r²SCAN+rVV10 run on CaIn4SnS8 [R3m, #160] finished: DOS at the Fermi level = 0.22 per eV per atom
r2SCAN run on Ba2ZnSi3 [Fmmm, #69] finished: DOS at the Fermi level = 0.49 per eV per atom
r2SCAN run on ScMgAu [P63/mmc] finished: DOS at the Fermi level = 0.56 per eV per atom
r²SCAN+rVV10 run on Y4P3 [R-3m, #166] finished: DOS at the Fermi level = 0.29 per eV per atom